| Crystal | Symmetry | Theory | Result |
|---|---|---|---|
| GaFeN2 | P3m1 | r²SCAN | energy gain ΔE of the lowest spin order identified, collinear or noncollinear, vs. the candidate's own order 37.4 meV per magnetic atom; noncollinear stabilization energy with the crystal structure held fixed 53.2 meV per magnetic atom; angle between the nearest non-collinear spins 120 deg; energy gain of noncollinear order over the lowest collinear state 37.4 meV per magnetic atom; energy lowering from the most stable planar or collinear to a non-coplanar spin structure 0.0 meV per magnetic atom; ΔE = E(FM) − E(lowest order, noncollinear included) 580 meV per magnetic atom |
| TiGaIn3Fe6MnO18 | P3 | r2SCAN+U | energy gain ΔE of the lowest spin order identified, collinear or noncollinear, vs. the candidate's own order 0.0 meV per magnetic atom; noncollinear stabilization energy with the crystal structure held fixed 0.0 meV per magnetic atom; energy gain of noncollinear order over the lowest collinear state 0.0 meV per magnetic atom; energy lowering from the most stable planar or collinear to a non-coplanar spin structure 0.0 meV per magnetic atom; ΔE = E(FM) − E(lowest order, noncollinear included) 166 meV per magnetic atom; μ₀M (noncollinearity allowed) 0.18 T |